At the r2SCAN meta-GGA level, Zr2Fe3Au (P63/mmc) shows a site magnetic moment (max.) of 2.69 Bohr magnetons, a μ0M of 0.00 T, a Fermi-level spin polarization magnitude of 0.0 % and an E(lowest non-FM order) − E(FM) of -23 meV per magnetic atom.
At the GGA-PBE level, Cs3CuO3 (P-62m) shows a site magnetic moment (max.) of 0.70 Bohr magnetons, a μ0M of 0.00 T and an E(lowest non-FM order) − E(FM) of -4 meV per magnetic atom.
According to r2SCAN meta-GGA, cobalt monoselenide (F-43m) has a site magnetic moment (max.) of 2.24 Bohr magnetons, a μ0M of 0.00 T and an E(lowest non-FM order) − E(FM) of -198.4 meV per magnetic atom.
At the r2SCAN+U level, CsVI3 (P63/mmc) shows a site magnetic moment (max.) of 2.68 Bohr magnetons, a μ0M of 0.00 T and an E(lowest non-FM order) − E(FM) of -51 meV per magnetic atom. As measured, CsVI3 (P63/mmc) has an ordered moment of 1.6 μB (CsNiCl3 type, for V, extrapolated to 0 K).
According to r2SCAN+U, Mg5Co2O8 (Immm) has a site magnetic moment (max.) of 2.61 Bohr magnetons, a μ0M of 0.00 T and an E(lowest non-FM order) − E(FM) of -5 meV per magnetic atom.
According to r2SCAN meta-GGA, SmZrSb (I4/mmm) (remark: 4f moments left out) has a site magnetic moment (max.) of 0.10 Bohr magnetons, a μ0M of 0.05 T, a Fermi-level spin polarization magnitude of 28 % and an E(lowest non-FM order) − E(FM) of 5 meV per magnetic atom.
According to r2SCAN+U+rVV10, LiCo2O4 (C2/c) has a site magnetic moment (max.) of 1.01 Bohr magnetons, a μ0M of 0.00 T and an E(lowest non-FM order) − E(FM) of -5 meV per magnetic atom.
According to HSE06 hybrid DFT, CrTiO3 (R3c) has a site magnetic moment (max.) of 2.39 Bohr magnetons and a μ0M of 0.46 T.